DFT results

## the product complex of the gas-phase abstraction Ti(CH3)Cl3 + CH3 → Ti(CH3)Cl2 + CH3Cl, doublet
ωB97X-D3(BJ) results
relative entropy at 298 K and 1 bar (vs. separated reactants): -115.4 J/(mol K)
q_Hirshfeld (first reactant fragment): -0.19 e
net spin population (α − β) on the first reactant moiety: 0.99

## reactant complex (RC) for the ligand-exchange reaction WH₂(O)F₂ + AlH₃ → WH₃(O)F + AlH₂F in the gas phase, S = 0
ωB97X-D3(BJ) results
relative entropy at 298 K and 1 bar (vs. separated reactants): -154.8 J/(mol K)
W–Al distance for the extra bond between the two reactants: 2.78 angstrom
bond order (Mayer) of the additional W···Al bonding interaction between the reactants: 0.27
O–Al distance for the extra bond between the two reactants: 1.85 angstrom
bond order (Mayer) of the additional O···Al bonding interaction between the reactants: 0.68
q_Hirshfeld (first reactant fragment): -0.07 e

## reactant complex of the gas-phase abstraction Sc(Me-amd)3 + OH → Sc(CH3NC(CH2)NCH3)(Me-amd)2 + H2O, doublet; Me-amd: N,N'-dimethylacetamidinate
ωB97X-D3(BJ) results
relative entropy at 298 K and 1 bar (vs. separated reactants): -137.9 J/(mol K)
Sc–O distance for the extra bond between the two reactants: 1.98 angstrom
bond order (Mayer) of the additional Sc···O bonding interaction between the reactants: 1.07
q_Hirshfeld (first reactant fragment): 0.34 e
net spin population (α − β) on the first reactant moiety: 0.97

## the reactant complex of the gas-phase ligand exchange Ta(CH3)3Cl2 + SiH3N(CH3)2 → Ta(N(CH3)2)(CH3)3Cl + SiH3Cl, singlet
ωB97X-D3(BJ) results
relative entropy at 298 K and 1 bar (vs. separated reactants): -210.4 J/(mol K)
q_Hirshfeld (first reactant fragment): -0.13 e

## product-complex minimum on the gas-phase potential energy surface for the protolysis InF₃ + PH₃ → In(PH₂)F₂ + HF, S = 0
ωB97X-D3(BJ) results
relative entropy at 298 K and 1 bar (vs. separated reactants): -122.4 J/(mol K)
F–H distance for the extra bond between the two reactants: 1.46 angstrom
bond order (Mayer) of the additional F···H bonding interaction between the reactants: 0.20
q_Hirshfeld (first reactant fragment): -0.16 e

## pre-reaction complex for the gas-phase abstraction reaction Pt(CH₃)₂(CO)₂ + O → Pt(CH₂)(CH₃)(CO)₂ + OH, triplet spin state
ωB97X-D3(BJ) results
relative entropy at 298 K and 1 bar (vs. separated reactants): -111.0 J/(mol K)
Pt–O distance for the extra bond between the two reactants: 2.16 angstrom
bond order (Mayer) of the additional Pt···O bonding interaction between the reactants: 0.64
q_Hirshfeld (first reactant fragment): 0.26 e
net spin population (α − β) on the first reactant moiety: 0.60

## entrance-channel complex of the gas-phase SiH₂FN(CH₃)₂ + HF → SiHF₂N(CH₃)₂ + H₂ protolysis, S = 0
ωB97X-D3(BJ) results
relative entropy at 298 K and 1 bar (vs. separated reactants): -126.7 J/(mol K)
q_Hirshfeld (first reactant fragment): 0.15 e

## product-complex minimum on the gas-phase potential energy surface for the protolysis PtF₆ + CH₃SH → Pt(CH₃S)F₅ + HF, triplet spin state
ωB97X-D3(BJ) results
relative entropy at 298 K and 1 bar (vs. separated reactants): -123.3 J/(mol K)
F–S distance for the extra bond between the two reactants: 4.22 angstrom
bond order (Mayer) of the additional F···S bonding interaction between the reactants: 0.15
q_Hirshfeld (first reactant fragment): -0.55 e
net spin population (α − β) on the first reactant moiety: 1.09